## CaMg6VO8 (space group P4/mmm, no. 123), neutral magnesium vacancy (Vac_Mg) (site 1 of 3), 32-atom cell
SCAN0 results
net spin magnetization integrated over the cell: 4 μ_B
max. atomic spin moment ms: 1.867 μ_B

## Fe5Sn (space group C2/m), (010) surface, 8.2 Å film
PBEsol+DMFT results
largest long-lived d-shell local moment in the paramagnetic state: 2.552 μ_B
maximum equal-time d-shell moment: 2.763 μ_B

## BaAgSbSe3 (space group P21/m, no. 11)
rev-vdW-DF2 results
remark: doubtful: it includes the strain energy of another functional's geometry
E_f: -0.8 eV/atom

## Ru2Zn11In (space group P1, no. 1), close pair
r2SCAN+D3(BJ)-ATM+SOC results
remark: doubtful: it includes the strain energy of another functional's geometry
pair interaction energy (negative = attractive): 0.038 eV

## Ta2VC2, (11-20) slab, about 9 Å thick (on the ordered crystal's own axes), with Hf for the outermost Ta
HSE06 results
work function Φ: 3.0 eV

## LuCuIn (space group P-62m), (10-10) surface, 12.6 Å film
PBEsol results
remark: doubtful
density of states within about 0.2 eV of the Fermi energy: 0.601 states/eV per atom

## Hg2Zn3Se2S2Te (space group Pm)
OFR2 results
computed E_gap: 0.0 eV

## (10-10) ScZnIn surface (space group P-62m, no. 189), 6.6 Å film
HSE06 results
remark: doubtful: it includes the strain energy of another functional's geometry
surface energy σ: 1.2 J m-2

## SrMg2I6, atomically thin sheet
r2SCAN results
electron affinity χ: 2.7 eV

## Y3Ag2Al (space group P-3m1, no. 164)
PBEsol results
E_f: -0.4 eV/atom

## (0001) Fe3Si surface (space group P63/mmc, no. 194), 8.1 Å film
vdW-DF-C09 results
net spin moment: 1.3 μB per atom

## (010) ordered CoSn0.5Ge0.5 surface (space group P21/c, no. 14), 9.4 Å film
r2SCAN results
work function Φ: 4.4 eV

## HfSc2Pt2Ag3 (space group Amm2, no. 38)
r2SCAN results
cell volume per atom: 19 Å3/atom

## (100) Ta4Rh5 surface (space group I4/mmm, no. 139), 4.2 Å film
HSE06 results
computed E_gap: 0.0 eV

## Y2MnPt3Si4 (space group P-4m2, no. 115), neutral silicon-on-platinum antisite (Si_Pt) (4-fold site), 30-atom cell
PBEsol results
density of states within about 0.4 eV of the Fermi energy: 0.509 states/eV per atom
DOS spin polarization near EF: -18.07 %
net spin magnetization integrated over the cell: 7.204 μ_B
max. atomic spin moment ms: 2.557 μ_B

## Mg4Pt2InAl (space group P-6m2), Zn substituting for In, 1 in 4
r2SCAN+SOC results
remark: doubtful
density of states within about 0.4 eV of the Fermi energy: 0.320 states/eV per atom

## InAl3As2Sb2 (space group P3m1, no. 156), germanium substituting for arsenic (Ge_As) (next to 4 Al), 1 in 8
PBEsol results
computed maximum bandgap in the neighbourhood of the Fermi energy: 0.218 eV
computed occupied-unoccupied gap: 0.000 eV

## Y5RhAu4 (space group P4/mmm, no. 123)
r2SCAN results
E_f: -0.9 eV/atom

## Rb4HfTe4 (space group I-42m)
r2SCAN results
E_f: -1.2 eV/atom

## K2CaSn2S4 (space group C2/m)
PBEsol results
harmonic mean of the directional hole effective masses: 0.717 m_0
VRH shear modulus G: 11.11 GPa
E_Hill: 28.09 GPa
ν (Hill average): 0.264
longitudinal wave speed cL in a polycrystal: 3.409 km s⁻¹

## ScFe4P2 (space group P42/mnm, no. 136)
r2SCAN results
density of states within about 0.4 eV of the Fermi energy: 0.727 states/eV per atom
DOS spin polarization near EF: -16.90 %
max. atomic spin moment ms: 1.912 μ_B

## (100) MgCo4Ge6 surface (space group I-42m, no. 121), 9.1 Å film
PBEsol results
surface energy σ: 2.0 J m-2

## Mg2AgInTe4 (space group I-42m, no. 121), silicon substituting for indium (Si_In), 1 in 4
PBEsol+D3(BJ) results
computed maximum bandgap in the neighbourhood of the Fermi energy: 0.833 eV
computed occupied-unoccupied gap: 0.000 eV

## WMoSe2Te2, neutral tungsten-on-molybdenum antisite (W_Mo) in a sheet, 36-atom cell
HSE06 results
computed maximum bandgap in the neighbourhood of the Fermi energy: 1.592 eV
computed occupied-unoccupied gap: 1.592 eV

## MoPt (space group P4/mmm), (101) surface, 9.0 Å film
r2SCAN results
surface energy σ: 2.3 J m-2

## Cs2AcYTe4 (space group Imm2, no. 44)
HSE06 results
computed E_gap: 2.3 eV

## Mg5PbGe6O18 (space group C2/c, no. 15), far pair
HSE06 results
shortest Pb–Pb distance: 5.809 Å

## AuGeAs2 (space group I-42d, no. 122), neutral gold vacancy (V_Au), 32-atom cell, from the pure elements
r2SCAN results
formation enthalpy: 1.1 eV

## OsOCl2 (space group Immm, no. 71), atomically thin sheet, 3 layers
r2SCAN results
remark: doubtful
work function Φ: 5.2 eV

## LiCuAl2Se4 (space group I-42m, no. 121)
RS-DDH results
computed maximum bandgap in the neighbourhood of the Fermi energy: 2.658 eV
computed occupied-unoccupied gap: 2.658 eV

## NaBe2Zn2P3 (space group C2/m, no. 12)
HSE06 results
computed E_gap: 0.7 eV

## (100) YCo2Ga2 surface (space group I4/mmm, no. 139), 6.0 Å film
MACE-MPA-0 (machine-learned potential) results
surface energy σ: 1.6 J m-2